Computed values

When triclinic InCdLiSe3 (space group P1) is calculated with r2SCAN+D4, the cell volume per atom is 26.7 Å^3/atom.

We ran r2SCAN meta-GGA on tetragonal Ag4HfSc(101) (space group P4/mmm) (13.0-Å-thick slab) and found that its E_vac − EF is 4.36 eV.

We ran optB86b-vdW on monoclinic Ga2AlIr3Sr3Ba3 (space group Cm) and found that its density of states within about 0.4 eV of the Fermi energy is 0.840 states/eV per atom.

We ran PET-OMat-S (machine-learned potential) on tetragonal TaMgGe (space group P4/nmm) and found that its isotropic shear modulus μ (Hill approximation) is 31.01 GPa, its polycrystalline Young's modulus (Hill) is 83.92 GPa, its stiffness matrix element C11 is 110.3 GPa, its stiffness matrix element C12 is 103.9 GPa, its stiffness matrix element C13 is 58.79 GPa and its stiffness matrix element C33 is 198.3 GPa.

When triclinic PtPdK2RbCsTe4 (space group P1) is calculated with r2SCAN meta-GGA, the formation energy referenced to the C2 phases of CsRbK2Pt2Te4 and CsRbK2Pd2Te4 is 1.796 meV per atom.

When tetragonal Co3Rh2(101) (space group I4/mmm) (7.7-Å-thick slab) is calculated with r2SCAN meta-GGA, the net magnetization is 1.50 μB/atom.

When a neutral Re antisite on the Se site (next to 3 Mo) in orthorhombic ReMo3S4Se4 (space group Imm2) (24-atom supercell) is calculated with r2SCAN meta-GGA, the density of states within about 0.4 eV of the Fermi energy is 0.465 states/eV per atom.

When the (001) surface of AgCu4 (space group C2/m) (8.2 Å film) is calculated with rev-vdW-DF2 (remark: doubtful: it includes the strain energy of another functional's geometry), the E_surf is 1.79 J m⁻².

When rhombohedral TlRuF6 (space group R-3m) is calculated with SevenNet-0 (machine-learned potential), the isotropic shear modulus μ (Hill approximation) is 6.53 GPa, the polycrystalline Young's modulus (Hill) is 17.51 GPa, the stiffness matrix element C11 is 34.32 GPa, the stiffness matrix element C12 is 18.15 GPa, the stiffness matrix element C13 is 10.46 GPa and the stiffness matrix element C33 is 24.21 GPa.

We ran DFT (PBEsol) on tetragonal Ag4BaAs2(001) (space group P42/mnm) (4.3-Å-thick slab) and found that its conduction band minimum below the vacuum level is 2.08 eV.

We ran r2SCAN meta-GGA on a neutral Nb vacancy defect (site 6 of 6) in monoclinic ordered Ta0.25Nb0.75As0.125P0.875 (space group Pm) (32-atom host supercell, chemical potentials taken from the elemental phases) and found that its E_f is 4.51 eV.

We ran PBEsol+DMFT on a neutral Au vacancy defect in tetragonal AuNi3La2As4 (space group P-4m2) (40-atom supercell) and found that its largest lasting magnetic moment of any d shell in the paramagnetic regime is 0.108 Bohr magnetons and its maximum instantaneous local moment of a d shell is 1.000 Bohr magnetons.

When the (110) surface of InAlBi2 (space group I-42d) (4.6 Å film) is calculated with r2SCAN meta-GGA, the conduction band minimum below the vacuum level is 3.61 eV.

We ran PET-OMat-S (machine-learned potential) on tetragonal ordered Ni4PdAl0.5Ga2.5 (space group I4/mmm) and found that its E_form is -0.40 eV per atom.

We ran AM05 on a neutral Ba antisite on the Mg site in rhombohedral AlMg3Ba2 (space group R-3m) (24-atom host supercell, chemical potentials taken from the elemental phases) (remark: doubtful: it includes the strain energy of another functional's geometry) and found that its E_f is 0.56 eV.

When Pt substituting for Ge in rutile GeO2 (space group P42/mnm) (1 in 8) is calculated with SOGGA, the computed maximum bandgap in the neighbourhood of the Fermi energy is 1.320 eV and the computed HOMO-LUMO gap is 1.320 eV. In the lab, undoped GeO2 (rutile, P42/mnm) shows a band gap of 4.68 eV.

When marcasite-type nickel diselenide(100) (space group Pnnm) (7.3-Å-thick slab) is calculated with DFT (PBEsol), the E_surf is 0.87 J m⁻².

We ran HSEsol on orthorhombic ordered Ga0.6Al0.4P(010) (space group Imm2) (9.6-Å-thick slab) and found that its VBM depth below vacuum is 6.08 eV.

When tetragonal Pt8Zr(110) (space group I4/mmm) (11.9-Å-thick slab) is calculated with vdW-DF3-opt1, the density of states within about 0.2 eV of the Fermi energy is 1.028 states/eV per atom.

When orthorhombic AgZnSr8 (space group Cmmm) is calculated with r2SCAN meta-GGA, the mean interatomic distance between silver and its 8 nearest neighbouring atoms is 3.412 Å.

We ran MS1 on a neutral Hg-on-Rh antisite in RhHg2 (space group P4/mmm) (24-atom cell) and found that its density of states within about 0.4 eV of the Fermi energy is 0.383 states/eV per atom.

When a (110) film of Ta4Nb4Mo (about 14 Å thick (on the ordered crystal's own axes), with Ti for the outermost Nb) is calculated with DFT (PBEsol), the density of states within about 0.2 eV of the Fermi energy is 1.467 states/eV per atom, the spin polarization P close to the Fermi level is 4.46 % and the maximum site-projected spin moment is 0.660 Bohr magnetons.

We ran WC on a neutral P interstitial in In3AlP2Sb2 (space group Cmm2) (32-atom cell) and found that its total spin moment per cell is 0.928 Bohr magnetons and its maximum site-projected spin moment is 0.314 Bohr magnetons.

When trigonal Ga6Cu3La2 (space group P31m) is calculated with r2SCAN meta-GGA, the unit-cell parameter a is 7.626 Å and the c is 4.141 Å.